DFT results

MoSi2 (I4/mmm), Ir_{i} migration | optB86b-vdW on r2SCAN geometries (remark: not checked against measurements; may not be converged with the cell's size) | solution energy at the highest saddle (against bulk Ir): 7.22 eV
Ti (P6_3/mmc), Ni_{i} migration | RPBE on r2SCAN geometries (remark: not checked against measurements) | solution energy at the highest saddle (against bulk Ni): 1.32 eV
HfB2 (P6/mmm), Rh migration by the interstitial mechanism | r2SCAN (remark: not checked against measurements; may not be converged with the cell's size) | solution energy at the highest saddle (against bulk Rh): 11.19 eV